Compound	System	Functional	Remark	Base-10 logarithm of the unimolecular rate constant from the adsorbed state in s⁻¹ at 250 °C
methylated amorphous SiO2 (a model of SiOCH), with 2.8 Si-CH3 and 1.4 OH per nm², carrying the product of O-H* + Ru(tmm)(CO)3 → O-Ru(CO)3(tmm·H)*	reaction Ru(CO)3(tmm·H)* + H2 → Ru(CO)2(tmm·H)(H2)* + CO, 1.45 nm² supercell, gas pressure 10 Pa	transition-state theory on rev-vdW-DF2//r2SCAN+rVV10	not checked against measurements; a lower path may exist; one patch of a glass that a learned potential made; the precursor's own reaction is doubtful; the slab may have a lower form; with estimated vibrations	-5.6